formula, case, theory, "shortest silicon–hydrogen distance, from the molecule to an inhibitor [Å]", Si height of the precursor above the pristine layer's top heavy atom [Å], net Bader charge on the adsorbed molecule [e]
clean Mo(110) surface, "(diisopropylamino)silane adsorbed on a full inhibitor layer of butanethiol (bound by BuSH → C4H9S* + ½ H2; 5.9 per nm²), less one molecule per cell,, 1.54 nm² supercell", r2SCAN+rVV10, 2.94, 3.1, 0.01